With PBEsol, we obtain for a neutral iron vacancy defect in FeNi [#166] (supercell size: 32 atoms) a density of states N(E) averaged over approximately EF ± 0.4 eV of 1.122 states/eV per atom, a spin polarisation of the electronic states near the Fermi level of -43.60 %, a net μ_spin per cell of 48.31 Bohr magnetons and a largest local magnetic moment (spin contribution) of 2.501 Bohr magnetons. With LDA, we obtain for P [Cmce] a density of states N(E) averaged over approximately EF ± 0.4 eV of 0.083 states/eV per atom. Calculations on a neutral Hf vacancy in HfZrN2 [P-3m1] (32-atom cell) with LAK yield a density of states N(E) averaged over approximately EF ± 0.4 eV of 0.254 states/eV per atom. With optB86b-vdW, we obtain for MoCoSi [#216] (remark: doubtful) a density of states N(E) averaged over approximately EF ± 0.4 eV of 1.067 states/eV per atom and a spin polarisation of the electronic states near the Fermi level of 22.85 %. With PBE, we obtain for a neutral indium vacancy defect (next to 1 C and 3 O) in In2CO [#160] (supercell size: 28 atoms) a density of states N(E) averaged over approximately EF ± 0.4 eV of 0.252 states/eV per atom. With WC, we obtain for a neutral bismuth interstitial in Laves phase CsBi2 (supercell size: 24 atoms) (remark: doubtful) a density of states N(E) averaged over approximately EF ± 0.4 eV of 0.449 states/eV per atom. With r2SCAN+rVV10, we obtain for Sn2S2SeTe [#156] (at a (0001) biaxial strain of -0.75%, indices referred to the ordered structure's axes) a density of states N(E) averaged over approximately EF ± 0.4 eV of 0.232 states/eV per atom. With rev-vdW-DF2, we obtain for neutral antisite molybdenum on the sulfur sublattice (site 1 of 3) in TaMoS3Se [#156] (supercell size: 24 atoms) a density of states N(E) averaged over approximately EF ± 0.4 eV of 0.241 states/eV per atom. Calculations on a neutral oxygen interstitial in ordered Hf0.25Ti0.75N [#221] (supercell size: 32 atoms) with LDA yield a density of states N(E) averaged over approximately EF ± 0.4 eV of 0.414 states/eV per atom. With PBEsol, we obtain for a tantalum substitutional on zirconium in ZrAl3 (zirconium trialuminide) [#12] (on 1 of 8 sublattice sites) a density of states N(E) averaged over approximately EF ± 0.4 eV of 0.283 states/eV per atom. With PBEsol, we obtain for Heusler NbRu2Al a density of states N(E) averaged over approximately EF ± 0.4 eV of 0.123 states/eV per atom. Calculations on a cadmium substitutional on gold (site 1 of 3) in Au5CuSn6 [#12] (on 1 of 15 sublattice sites) with r2SCAN+SOC yield a density of states N(E) averaged over approximately EF ± 0.4 eV of 0.365 states/eV per atom. Calculations on a neutral hafnium vacancy defect in HfZr2TiSi4 [#6] (supercell size: 32 atoms) with PBEsol yield a density of states N(E) averaged over approximately EF ± 0.4 eV of 0.417 states/eV per atom. With PBE, we obtain for MgLaAuAl [#216] a density of states N(E) averaged over approximately EF ± 0.4 eV of 0.429 states/eV per atom. Calculations on a neutral iridium vacancy defect in rutile iridium(IV) oxide (supercell size: 24 atoms) with r2SCAN yield a density of states N(E) averaged over approximately EF ± 0.4 eV of 0.519 states/eV per atom. Calculations on a neutral iron vacancy defect in C15 HfFe2 [#227] (supercell size: 24 atoms) with PBE yield a density of states N(E) averaged over approximately EF ± 0.4 eV of 0.897 states/eV per atom, a spin polarisation of the electronic states near the Fermi level of -9.13 %, a net μ_spin per cell of 21.91 Bohr magnetons and a largest local magnetic moment (spin contribution) of 1.873 Bohr magnetons.